Simulation summary

Task: estimate the LAK on r2SCAN geometries result for an In atom (neighbours O at 2.07, 2.10, 2.18, 2.20, 2.35 and 2.49 Å; nearest metal In at 2.94 Å; 3.03 Å from the defect) at interstitial H (charge +1; as a hydroxyl; nearest metals In at 2.6 Å, In at 2.6 Å, In at 2.9 Å, In at 3.0 Å and In at 3.2 Å) in amorphous In2O3 (remark: such values missed their lab check, which had only other elements; a learned potential made the glass).
Answer: nuclear quadrupole interaction constant C_Q(¹¹⁵In) -276 MHz and asymmetry parameter of the nuclear quadrupole interaction 0.53

Q: What does LAK on r2SCAN geometries give for an In atom (bonded to 4 O and 1 H; to 5 O without the defect; 2.05 Å from the defect) at an O vacancy holding one H (charge +1; as H on metal; the missing O was bonded to 2 In and 1 Zn; nearest metals Zn at 1.8 Å, In at 2.1 Å, In at 2.1 Å, Ga at 3.3 Å and Zn at 3.5 Å) in InGaZnO₄ (amorphous, quench rate = 3 K/ps) (remark: such values missed their lab check, which had only other elements; a learned potential made the glass)?
A: The nuclear quadrupole interaction constant C_Q(¹¹⁵In) is -168 MHz.

Q: What does HSE06 on r2SCAN geometries give for an In atom (bonded to 6 O; to 5 O without the defect; 3.85 Å from the defect) at an O vacancy holding one H (charge -1; as H on metal; the missing O was bonded to 3 In; nearest metals In at 2.1 Å, In at 2.2 Å, In at 2.3 Å, In at 2.6 Å and In at 3.6 Å) in amorphous In-Ga-Zn-O (In:Ga:Zn = 10:1:1) (remark: such values missed their lab check, which had only other elements; a learned potential made the glass; it may ionize in a larger cell; metals trap two of the electrons, and in HSE06 such forms are almost never as stable as charge +1)?
A: The nuclear quadrupole interaction constant C_Q(¹¹⁵In) is 203 MHz.

Task: estimate the HSE06 on r2SCAN geometries result for an In atom (bonded to 6 O; 3.48 Å from the defect) at an O vacancy holding one H (charge +1; as H on metal; the missing O was bonded to 1 In and 2 Ga; nearest metals Ga at 1.8 Å, In at 2.0 Å, Ga at 2.7 Å, Ga at 3.0 Å and In at 3.2 Å) in amorphous indium gallium oxide with an atomic In:Ga ratio of 1:1 (remark: such values missed their lab check, which had only other elements; a learned potential made the glass).
Answer: nuclear quadrupole interaction constant C_Q(¹¹⁵In) -284 MHz

Task: estimate the HSE06 on r2SCAN geometries result for an In atom (bonded to 6 O; 2.60 Å from the defect) at interstitial H (charge +1; as a hydroxyl; nearest metals In at 2.6 Å, In at 2.7 Å, In at 2.8 Å, Ga at 2.8 Å and In at 2.9 Å) in amorphous In-Ga-Zn-O (In:Ga:Zn = 3:1:2) (remark: such values missed their lab check, which had only other elements; a learned potential made the glass).
Answer: nuclear quadrupole interaction constant C_Q(¹¹⁵In) -155 MHz

Task: estimate the r2SCAN meta-GGA result for an In atom (bonded to 5 O at 2.08 to 2.18 Å) in amorphous In-Ga-Zn oxide (In:Ga:Zn = 5:1:6) (defect-free, quenched sample 2) (remark: such values missed their lab check, which had only other elements; a learned potential made the glass).
Answer: nuclear quadrupole interaction constant C_Q(¹¹⁵In) 173 MHz and asymmetry parameter of the nuclear quadrupole interaction 0.08

Task: estimate the HSE06 on r2SCAN geometries result for an In atom (bonded to 5 O; to 6 O without the defect; 3.10 Å from the defect) at an O vacancy holding two H (charge 0; as two H on metals; the missing O was bonded to 4 In; nearest metals In at 2.1 Å, In at 2.2 Å, In at 2.6 Å, In at 2.6 Å and In at 3.3 Å) in amorphous In-Ga-Zn-O (In:Ga:Zn = 4:2:3) (remark: such values missed their lab check, which had only other elements; a learned potential made the glass).
Answer: nuclear quadrupole interaction constant C_Q(¹¹⁵In) -350 MHz

Task: estimate the r2SCAN meta-GGA result for an In atom (bonded to 5 O; 2.62 Å from the defect) at interstitial H (charge -1; as H on metal; nearest metals In at 1.8 Å, Zn at 2.1 Å, In at 2.6 Å, Zn at 2.8 Å and In at 3.0 Å) in amorphous In-Ga-Zn oxide (In:Ga:Zn = 4:1:1) (remark: such values missed their lab check, which had only other elements; a learned potential made the glass; usually not the lowest form at this charge).
Answer: nuclear quadrupole interaction constant C_Q(¹¹⁵In) 156 MHz and asymmetry parameter of the nuclear quadrupole interaction 0.61

Task: estimate the r2SCAN meta-GGA result for an In atom (bonded to 5 O at 2.07 to 2.27 Å) in amorphous In-Ga-Zn oxide (In:Ga:Zn = 2:1:2) (defect-free, quenched sample 1) (remark: such values missed their lab check, which had only other elements; a learned potential made the glass).
Answer: nuclear quadrupole interaction constant C_Q(¹¹⁵In) 207 MHz and asymmetry parameter of the nuclear quadrupole interaction 0.73

Q: What does LAK on r2SCAN geometries give for an In atom (bonded to 5 O; to 6 O without the defect; 3.01 Å from the defect) at interstitial H (charge +1; as a hydroxyl; nearest metals Ga at 2.4 Å, Zn at 2.6 Å, Zn at 2.8 Å, Ga at 2.8 Å and In at 3.0 Å) in amorphous In-Ga-Zn-O (In:Ga:Zn = 1:1:2) (remark: such values missed their lab check, which had only other elements; a learned potential made the glass)?
A: The nuclear quadrupole interaction constant C_Q(¹¹⁵In) is 317 MHz.

Task: estimate the r2SCAN meta-GGA result for an In atom (bonded to 5 O; 3.42 Å from the defect) at interstitial H (charge +1; as a hydroxyl; nearest metals Ga at 2.5 Å, In at 2.6 Å, In at 2.6 Å, Zn at 2.8 Å and In at 2.9 Å) in amorphous In-Ga-Zn-O (In:Ga:Zn = 2:1:1) (remark: such values missed their lab check, which had only other elements; a learned potential made the glass).
Answer: nuclear quadrupole interaction constant C_Q(¹¹⁵In) -175 MHz and asymmetry parameter of the nuclear quadrupole interaction 0.26

Task: estimate the LAK on r2SCAN geometries result for an In atom (bonded to 5 O; 3.42 Å from the defect) at interstitial H (charge +1; as a hydroxyl; nearest metals In at 2.6 Å, In at 2.6 Å, In at 2.7 Å, In at 2.8 Å and In at 2.8 Å) in amorphous indium zinc oxide with an atomic In:Zn ratio of 1:1 (remark: such values missed their lab check, which had only other elements; a learned potential made the glass; includes a lasting rearrangement of the glass).
Answer: nuclear quadrupole interaction constant C_Q(¹¹⁵In) -206 MHz